Simulation summary

InGaAlSb3 (Imm2), +1% uniaxial strain along [001], other dimensions held / PET-MAD-S 1.6 (machine-learned potential) / lowest q = 0 optical phonon frequency ν_opt (minus sign if imaginary): 47.59 cm^-1
Sc₂In₃BN₆ (#8) / PET-OMat-S (machine-learned potential) / lowest q = 0 optical phonon frequency ν_opt (minus sign if imaginary): -480.7 cm^-1
PtSSe, 2D form, ε_biax = +1.6% in plane / GGA-PBEsol / lowest q = 0 optical phonon frequency ν_opt (minus sign if imaginary): 205.6 cm^-1
BiSbTe₃, 2D form, ε_biax = +3% in plane / PET-OMAD-S+D3(BJ) (machine-learned potential) / lowest q = 0 optical phonon frequency ν_opt (minus sign if imaginary): 43.56 cm^-1